First-principles data

r2SCAN predicts that LiZrCoSn (F-43m) has a bulk-to-shear modulus ratio of 1.57, a vl of 5.61 km/s, a transverse acoustic velocity of 3.30 km/s, an average acoustic velocity of 3.65 km/s, a Debye temperature θD of 438 K and a κph,min of 1.1 W/mK.
r2SCAN predicts that La4Mg3Al (R-3m) (remark: metallic, and in good metals electrons carry most of the heat) has a bulk-to-shear modulus ratio of 1.62, a vl of 3.88 km/s, a transverse acoustic velocity of 2.26 km/s, an average acoustic velocity of 2.50 km/s, a Debye temperature θD of 239 K and a κph,min of 0.48 W/mK.
r2SCAN+U predicts that triclinic Mn3Fe2Sb(PO4)6 (P1) has a bulk-to-shear modulus ratio of 3.02, a vl of 7.05 km/s, a transverse acoustic velocity of 3.38 km/s, an average acoustic velocity of 3.80 km/s, a Debye temperature θD of 490 K and a κph,min of 1.4 W/mK.
r2SCAN gives rhombohedral Y8AsP4S3 (R-3m) (remark: metallic, and in good metals electrons carry most of the heat) a bulk-to-shear modulus ratio of 1.45, a vl of 6.15 km/s, a transverse acoustic velocity of 3.69 km/s, an average acoustic velocity of 4.08 km/s, a Debye temperature θD of 430 K and a κph,min of 0.94 W/mK.
r2SCAN gives tetragonal YPt2Au (P4/mmm) (remark: metallic, and in good metals electrons carry most of the heat) a bulk-to-shear modulus ratio of 3.07, a vl of 3.88 km/s, a transverse acoustic velocity of 1.85 km/s, an average acoustic velocity of 2.08 km/s, a Debye temperature θD of 237 K and a κph,min of 0.62 W/mK.
r2SCAN gives CaW2B6 (Immm) (remark: metallic, and in good metals electrons carry most of the heat) a bulk-to-shear modulus ratio of 1.40, a vl of 7.43 km/s, a transverse acoustic velocity of 4.49 km/s, an average acoustic velocity of 4.97 km/s, a Debye temperature θD of 678 K and a κph,min of 1.9 W/mK.
r2SCAN predicts that SrGe(PO4)2 (C2/c) has a bulk-to-shear modulus ratio of 1.50, a vl of 6.41 km/s, a transverse acoustic velocity of 3.80 km/s, an average acoustic velocity of 4.21 km/s, a Debye temperature θD of 544 K and a κph,min of 1.5 W/mK.
r2SCAN predicts that orthorhombic LaRuCu (Imma) (remark: metallic, and in good metals electrons carry most of the heat) has a bulk-to-shear modulus ratio of 4.73, a vl of 4.02 km/s, a transverse acoustic velocity of 1.63 km/s, an average acoustic velocity of 1.85 km/s, a Debye temperature θD of 210 K and a κph,min of 0.59 W/mK.
r2SCAN gives Nb2VPt (P42/mmc) (remark: metallic, and in good metals electrons carry most of the heat) a bulk-to-shear modulus ratio of 2.04, a vl of 5.52 km/s, a transverse acoustic velocity of 3.00 km/s, an average acoustic velocity of 3.35 km/s, a Debye temperature θD of 393 K and a κph,min of 0.99 W/mK.
r2SCAN predicts that monoclinic Mg8Rh2Ir (C2/m) (remark: metallic, and in good metals electrons carry most of the heat) has a bulk-to-shear modulus ratio of 2.25, a vl of 4.87 km/s, a transverse acoustic velocity of 2.57 km/s, an average acoustic velocity of 2.88 km/s, a Debye temperature θD of 332 K and a κph,min of 0.84 W/mK.
r2SCAN predicts that Y12Fe6Sn (Im-3) (remark: metallic, and in good metals electrons carry most of the heat) has a bulk-to-shear modulus ratio of 2.07, a vl of 4.13 km/s, a transverse acoustic velocity of 2.24 km/s, an average acoustic velocity of 2.50 km/s, a Debye temperature θD of 254 K and a κph,min of 0.56 W/mK.
r2SCAN gives Li2Tm3Ge3 (Cmcm) (remark: metallic, and in good metals electrons carry most of the heat) a bulk-to-shear modulus ratio of 1.31, a vl of 4.18 km/s, a transverse acoustic velocity of 2.57 km/s, an average acoustic velocity of 2.84 km/s, a Debye temperature θD of 311 K and a κph,min of 0.70 W/mK.
r2SCAN gives Zr4WZn3 (P4/mmm) (remark: metallic, and in good metals electrons carry most of the heat) a bulk-to-shear modulus ratio of 2.37, a vl of 4.77 km/s, a transverse acoustic velocity of 2.48 km/s, an average acoustic velocity of 2.77 km/s, a Debye temperature θD of 312 K and a κph,min of 0.77 W/mK.
r2SCAN+rVV10 gives triclinic AuPSe4 (P-1) a bulk-to-shear modulus ratio of 1.91, a vl of 2.24 km/s, a transverse acoustic velocity of 1.25 km/s, an average acoustic velocity of 1.39 km/s, a Debye temperature θD of 135 K and a κph,min of 0.28 W/mK.
r2SCAN gives tetragonal TlEuMo2O8 (P4/nnc) a bulk-to-shear modulus ratio of 1.75, a vl of 3.90 km/s, a transverse acoustic velocity of 2.22 km/s, an average acoustic velocity of 2.47 km/s, a Debye temperature θD of 295 K and a κph,min of 0.75 W/mK.
r2SCAN gives Y3ZnC (Pnma) (remark: metallic, and in good metals electrons carry most of the heat) a bulk-to-shear modulus ratio of 1.81, a vl of 5.12 km/s, a transverse acoustic velocity of 2.89 km/s, an average acoustic velocity of 3.21 km/s, a Debye temperature θD of 338 K and a κph,min of 0.76 W/mK.